Computed values

Nb2W2CN3 (space group P3m1) / DFT (PBEsol) / K_0 361 GPa
MgSiO3 (space group R3c) / PET-OMat-S (machine-learned potential) / K_0 214 GPa; vs expt.: MgSiO3 (ilmenite): bulk modulus = 212 GPa (isothermal)
Ir2VNbO8 (space group Immm, orthorhombic) / SevenNet-0 (machine-learned potential) / K_0 206 GPa
Ca6NiPd2In3 (space group Cmmm) / PET-OMat-S (machine-learned potential) (remark: doubtful: it relaxed to a cell whose proportions differ from the given one's by over 8%) / K_0 41 GPa
Al2RuTi (space group F-43m, cubic) / hybrid DFT (HSE06) / K_0 181 GPa
HgAg2SiS4 (space group I-42m, tetragonal) / PET-OMat-S (machine-learned potential) / K_0 55 GPa
AlFe4VSi2 (space group R-3m, rhombohedral) / DFT (PBEsol) / K_0 257 GPa
AcLi2BSe4 (space group I-42m, tetragonal) / DFT (PBEsol) / K_0 56 GPa